Simulation summary

tetragonal Na2O4Te (space group I-42m, no. 121)
functional: r²SCAN+D3(BJ)-ATM
energy of formation: -1.4 eV/atom
measured: Na2O4Te (phase not stated): formation enthalpy = -1270.7 kJ/mol, or -1.8814 eV/atom (298 K)